Simulation summary

Calculations on missing oxygen atom in amorphous In-Ga-Zn oxide with In, Ga and Zn in the atomic ratio 1:3:6 (average of (2 In, 1 Ga, 1 Zn)-coordinated O sites) with r2SCAN meta-GGA (remark: a learned potential made the glass; not checked against measurements) yield an energy relative to the average O site (charge +2) of -0.37 eV.

With ωB97M-V/SMD//B3LYP-D4, we obtain for the breaking of the silicon-silicon bond in Si(SiH$_{3}$)$_{2}$(OH)-SiH$_{3}$ (a molecular model of silicon) by the OH⁻ ion in water (1 further explicit water, etchant at 1 mol/L, associative path) (remark: this method missed its lab check; with so few waters the separated reactants lie too high, so the etchant seems too reactive) a Gibbs energy of the reactant complex relative to the separated reactants (25 °C) of -36.5 kJ/mol, a Gibbs energy of the first transition state relative to the separated reactants (Si-O forms and H transfer, 25 °C) of 19.4 kJ/mol, a Gibbs energy of the first intermediate relative to the separated reactants (adduct, 25 °C) of -18.4 kJ/mol, a Gibbs energy of the second transition state relative to the separated reactants (Si-Si breaks, 25 °C) of -3.1 kJ/mol, a Gibbs energy of the second intermediate relative to the separated reactants (with the bond broken and a new group on the center, 25 °C) of -27.1 kJ/mol and a Gibbs energy of the third transition state relative to the separated reactants (H transfer, 25 °C) of -16.4 kJ/mol.

With r²SCAN+rVV10, we obtain for the reaction H(g) + H* → H2(g) (abstraction by a radical) at a surface Si atom on Si(001)-(2×1):H with a single P atom directly beneath the reaction site (surface supercell of 2.36 nm²) (remark: this method missed its lab check on barriers; no saddle was found) an activation barrier (from the start of the path) of 0.00 eV and an overall barrier (largest rise from any state to a later one, desorption included) of 0.04 eV.

Calculations on NaTl-type LiZn (Fd-3m) (r2SCAN structure) with PBEsol + Boltzmann transport with a constant mean free path (remark: the same calculation in r2SCAN missed its lab check) yield an apparent carrier density from the size of the mean Hall coefficient at 295 K of 12.3 ×10²² cm⁻³ and a Hall mobility at 295 K per nm of mean free path of 0.595 cm²/(V s).

Calculations on a substitutional F impurity at the As site in ordered In$_{0.75}$Al$_{0.25}$As (P$\bar{4}$3m, #215) (chemically ordered alloy) with HSE06 hybrid DFT yield a highest stable charge of 2 e and a lowest stable charge of 0.00 e.

Calculations on the reaction dmap* + CH3OH* → Hdmap* + CH3O* on Ni(111) (Hdmap: 1-dimethylamino-2-propanol, dmap: 1-dimethylamino-2-propoxide) with harmonic transition-state theory on RPBE//rev-vdW-DF2 yield a log10 of the forward rate constant in s⁻¹ (200 °C, per site at unit coverages) of 7.0, a log10 of the forward rate constant in s⁻¹ (300 °C, per site at unit coverages) of 7.8, a log10 of the forward rate constant in s⁻¹ (400 °C, per site at unit coverages) of 8.4 and a log10 of the backward rate constant in s⁻¹ (300 °C, per site at unit coverages) of 8.6.

Calculations on the breaking of the Si-N bond of the SiN_x model cluster SiF$_{3}$-NHSiH$_{3}$ by the H$_{3}$PO$_{4}$/H$_{3}$O⁺ pair in water (3 extra explicit H2O, [preassociated etchant] = 1 M, associative mechanism) with r²SCAN-D4/SMD//B3LYP-D4 (remark: this method missed its lab check; in ωB97M-V/SMD it lies below a neighboring minimum, so is no barrier from that side) yield a Gibbs energy of the first transition state relative to the separated reactants (Si-O forms, 25 °C) of 26.1 kJ/mol.

Calculations on the gas-phase reaction Ge(dmap)2 + H2O → Ge(OH)(dmap) + Hdmap (dmap: 1-dimethylamino-2-propoxo) with ωB97M-V//PBE0-D3(BJ) (remark: not checked against measurements; the barrier from the reactants' complex may be much higher) yield an activation enthalpy at 298 K (one step, from separated reactants) of 56.1 kJ/mol, a Gibbs energy of activation at 298 K and 1 bar (one step, from separated reactants) of 100 kJ/mol, a Gibbs energy of activation at 500 K and 1 bar (one step, from separated reactants) of 133 kJ/mol and a Gibbs energy of activation at 700 K and 1 bar (one step, from separated reactants) of 165 kJ/mol.